Mo at the Σ9 (114)[1-10] symmetric tilt grain boundary in bcc W, most stable site, one solute atom per 0.85 nm² by r2SCAN -> shortest Mo-W distance from the solute 2.66 Å, Bader charge of the Mo solute 0.41 e, Voronoi volume of the Mo solute 19.9 Å³